First-principles data

crystal  symmetry  system  theory  remark  result
La2Co9Si  Immm, no. 71  -  DFT (r2SCAN)  -  density 7.85 g/cc; energy relative to competing phases 120 meV atom⁻¹; energy of cohesion 4.64 eV per atom; density of states at the Fermi level 0.90 per eV per atom
Mg3Ga10Ge3P16  P-43n, no. 218  -  DFT (r2SCAN)  -  rigidity modulus 48 GPa; Young's modulus (Y) 120 GPa
Pt4Br7F9  P2, no. 3  -  rev-vdW-DF2  -  magnetic moment per atom 0.00 μB/atom
TiGa2Ge  I4/mmm, no. 139  -  DFT (r2SCAN)  -  bulk modulus 110 GPa
AgPb2Nb3O10  Imm2, no. 44  -  DFT (r2SCAN)  -  EST (electron) 0.16 eV; depth of the electron polaron state below the conduction band minimum 0.71 eV
Ca3SnO  P6_3/mmc, no. 194  (10-11) surface plane  DFT (r2SCAN)  may be polar  specific surface energy 0.95 J m⁻²
Mg2Mo3O8  P63mc  -  hybrid DFT (HSE06)  -  calculated Eg^dir 2.98 eV
Y2NiHfO6  P21/c  -  r2SCAN+U  -  magnetic moment per atom 0.00 μB/atom
CsBa11La4Au24Zn8  P6/mmm, no. 191  -  DFT (r2SCAN)  -  density 9.43 g/cc; energy relative to competing phases 21 meV atom⁻¹; energy of cohesion 3.47 eV per atom; density of states at the Fermi level 0.60 per eV per atom
Li2ZnO2  P6_3/mmc, no. 194  (0001) surface plane  band alignment in G0W0 (on r2SCAN's bands)  from the mean of two faces 2.1 eV apart; the crystal distorts in a learned potential  IP (G0W0, most stable surface) 6.36 eV; E_vac − E_CBM (G0W0, most stable face) 2.36 eV
Sb(SeO3)F3  C2/m, no. 12  -  vdW-DF-cx  -  ΔEf -1.53 eV per atom
Nb7VO20  Immm, no. 71  ISPIN = 1  DFT (r2SCAN)  -  density 4.34 g/cc; energy of cohesion 6.63 eV per atom